S bound to a monovacancy in titanium (Ti) (#194) (exposed to S2 gas at 1 bar, equilibrium vacancy population, compound formation suppressed) was studied in r2SCAN meta-GGA (remark: not checked against measurements; beyond the dilute limit, so only a formal value), where its base-10 logarithm of the solid solubility of sulfur at 100 °C in atoms per matrix atom equals 19.9, its base-10 logarithm of the solid solubility of sulfur at 400 °C in atoms per matrix atom equals 9.2 and its base-10 logarithm of the solid solubility of sulfur at 800 °C in atoms per matrix atom equals 4.3.
Within r2SCAN meta-GGA, a sulfur interstitial in purple plague (AuAl2) (#225) (kick-out configuration with S on the Au site, in equilibrium with 1 bar S2, provided no compound precipitates) (remark: not checked against measurements; the lowest interstitial has a host atom off its site, which may take a high barrier to reach; in the undisturbed crystal it would dissolve less, bind to vacancies more strongly and perhaps move faster) is found to have a base-10 logarithm of the solid solubility of sulfur at 100 °C in atoms per matrix atom of -18.9, a base-10 logarithm of the solid solubility of sulfur at 400 °C in atoms per matrix atom of -12.3 and a base-10 logarithm of the solid solubility of sulfur at 800 °C in atoms per matrix atom of -9.2.
A sulfur interstitial in ruthenium (Ru) (#194) (H2S/H2 atmosphere at 1 bar per gas, in the absence of compound formation) was studied in r²SCAN+rVV10 on rescaled r²SCAN geometries (remark: not checked against measurements; the small cell strains the interstitial, raising its energy), where its base-10 logarithm of the solid solubility of sulfur at 100 °C in atoms per matrix atom equals -58.4, its base-10 logarithm of the solid solubility of sulfur at 400 °C in atoms per matrix atom equals -33.8 and its base-10 logarithm of the solid solubility of sulfur at 800 °C in atoms per matrix atom equals -22.2.
Within PBEsol on rescaled r²SCAN geometries, interstitial S in Mo3Si (Pm-3n) (under 1 bar of S2, if no compound forms) (remark: not checked against measurements) is found to have a base-10 logarithm of the solid solubility of sulfur at 100 °C in atoms per matrix atom of -66.9, a base-10 logarithm of the solid solubility of sulfur at 400 °C in atoms per matrix atom of -39.0 and a base-10 logarithm of the solid solubility of sulfur at 800 °C in atoms per matrix atom of -26.0.
S bound to a monovacancy in platinum (Pt) (#225) (equilibrium vacancies, 1 bar H2S + 1 bar H2, compound formation excluded) was studied in r2SCAN meta-GGA (remark: not checked against measurements; run without spin, though r2SCAN would give the crystal moments), where its base-10 logarithm of the solid solubility of sulfur at 100 °C in atoms per matrix atom equals -19.2, its base-10 logarithm of the solid solubility of sulfur at 400 °C in atoms per matrix atom equals -11.3 and its base-10 logarithm of the solid solubility of sulfur at 800 °C in atoms per matrix atom equals -7.5.